First-principles data

## AuIn5Se8 (gold indium selenide) [P-42m, #111]
r2SCAN with spin-orbit coupling results
r2SCAN spin splitting at the valence band maximum: 7 meV
linear spin-splitting coefficient at the valence band maximum (r2SCAN): 0.14 eV Å
relative weight of the Rashba component in the r2SCAN valence-band-edge spin texture: 0.00 %
conduction-band-edge spin splitting calculated with r²SCAN: 0.000 meV
r2SCAN k-linear spin-splitting coefficient at the CBM: 0.36 eV Å

## Pb2BrClF2 [P4mm, #99]
r2SCAN with spin-orbit coupling results
r2SCAN spin splitting at the valence band maximum: 81 meV
linear spin-splitting coefficient at the valence band maximum (r2SCAN): 0.28 eV Å
relative weight of the Rashba component in the r2SCAN valence-band-edge spin texture: 73 %
fraction of the valence-band-edge spin texture along a single axis (r2SCAN): 95 %
overall single-axis fraction of the VBM spin texture (r2SCAN): 50 %

## SrCu2O2 (strontium copper oxide) [I41/amd, #141]
r2SCAN with spin-orbit coupling results
r2SCAN spin splitting at the valence band maximum: 0.000 meV
linear spin-splitting coefficient at the valence band maximum (r2SCAN): 0.00 eV Å
relative weight of the Rashba component in the r2SCAN valence-band-edge spin texture: 0.00 %
conduction-band-edge spin splitting calculated with r²SCAN: 0.000 meV
r2SCAN k-linear spin-splitting coefficient at the CBM: 0.00 eV Å

## Bi4Te3Se3 [R3m, #160]
r2SCAN with spin-orbit coupling results
r2SCAN spin splitting at the valence band maximum: 22 meV
conduction-band-edge spin splitting calculated with r²SCAN: 131 meV
r2SCAN k-linear spin-splitting coefficient at the CBM: 1.75 eV Å
r2SCAN Rashba fraction of the CBM spin texture: 100 %
r²SCAN single-axis weight of the spin polarisation at the bottom of the conduction band: 50 %

## Sr7GeTa32O88 [P312]
r2SCAN with spin-orbit coupling results
r2SCAN spin splitting at the valence band maximum: 1 meV
conduction-band-edge spin splitting calculated with r²SCAN: 129 meV
r2SCAN k-linear spin-splitting coefficient at the CBM: 0.46 eV Å
r2SCAN Rashba fraction of the CBM spin texture: 5 %
r²SCAN single-axis weight of the spin polarisation at the bottom of the conduction band: 100 %

## CdZn4Te4Se [Imm2, #44]
r2SCAN with spin-orbit coupling results
r2SCAN spin splitting at the valence band maximum: 0.000 meV
linear spin-splitting coefficient at the valence band maximum (r2SCAN): 0.02 eV Å
relative weight of the Rashba component in the r2SCAN valence-band-edge spin texture: 0.00 %
conduction-band-edge spin splitting calculated with r²SCAN: 0.000 meV
r2SCAN k-linear spin-splitting coefficient at the CBM: 0.04 eV Å

## Rb2Pb2O3 [I213]
r2SCAN with spin-orbit coupling results
r2SCAN spin splitting at the valence band maximum: 0.000 meV
linear spin-splitting coefficient at the valence band maximum (r2SCAN): 0.02 eV Å
relative weight of the Rashba component in the r2SCAN valence-band-edge spin texture: 0.00 %
conduction-band-edge spin splitting calculated with r²SCAN: 33 meV
r2SCAN k-linear spin-splitting coefficient at the CBM: 0.56 eV Å

## Mg16TeSe8S7 [I-42m, #121]
r2SCAN with spin-orbit coupling results
r2SCAN spin splitting at the valence band maximum: 0.000 meV
linear spin-splitting coefficient at the valence band maximum (r2SCAN): 0.02 eV Å
relative weight of the Rashba component in the r2SCAN valence-band-edge spin texture: 0.00 %
conduction-band-edge spin splitting calculated with r²SCAN: 0.000 meV
r2SCAN k-linear spin-splitting coefficient at the CBM: 0.00 eV Å

## Pb2ZrTiO6 (lead zirconium titanium oxide) [P4mm, #99]
r2SCAN with spin-orbit coupling results
r2SCAN spin splitting at the valence band maximum: 1 meV
linear spin-splitting coefficient at the valence band maximum (r2SCAN): 0.06 eV Å
relative weight of the Rashba component in the r2SCAN valence-band-edge spin texture: 0.00 %
conduction-band-edge spin splitting calculated with r²SCAN: 19 meV
r2SCAN k-linear spin-splitting coefficient at the CBM: 0.40 eV Å

## Ag16BiAl15Te8Se24 [P1, #1]
r2SCAN with spin-orbit coupling results
r2SCAN spin splitting at the valence band maximum: 24 meV
conduction-band-edge spin splitting calculated with r²SCAN: 42 meV
r2SCAN k-linear spin-splitting coefficient at the CBM: 0.33 eV Å
r2SCAN Rashba fraction of the CBM spin texture: 55 %
r²SCAN single-axis weight of the spin polarisation at the bottom of the conduction band: 97 %

## Hg3TeS2 [C2, #5]
r2SCAN with spin-orbit coupling results
r2SCAN spin splitting at the valence band maximum: 139 meV
linear spin-splitting coefficient at the valence band maximum (r2SCAN): 1.13 eV Å
relative weight of the Rashba component in the r2SCAN valence-band-edge spin texture: 33 %
fraction of the valence-band-edge spin texture along a single axis (r2SCAN): 99 %
overall single-axis fraction of the VBM spin texture (r2SCAN): 96 %

## Tl3HgBr5 (thallium mercury bromide) [I4/mcm, #140]
r2SCAN with spin-orbit coupling results
r2SCAN spin splitting at the valence band maximum: 0.000 meV
linear spin-splitting coefficient at the valence band maximum (r2SCAN): 0.00 eV Å
relative weight of the Rashba component in the r2SCAN valence-band-edge spin texture: 0.00 %
conduction-band-edge spin splitting calculated with r²SCAN: 0.000 meV
r2SCAN k-linear spin-splitting coefficient at the CBM: 0.00 eV Å

## AgTaWO6 [R3]
r2SCAN with spin-orbit coupling results
r2SCAN spin splitting at the valence band maximum: 29 meV
conduction-band split-off energy (r2SCAN): 0.478 eV
conduction-band-edge spin splitting calculated with r²SCAN: 17 meV
r2SCAN k-linear spin-splitting coefficient at the CBM: 0.30 eV Å
r2SCAN Rashba fraction of the CBM spin texture: 0.00 %